First-principles data

We ran r²SCAN on Al5CuMo2 (P4/mmm, #123) and found that its DOS near EF (about ±0.2 eV) is 0.101 states/eV per atom.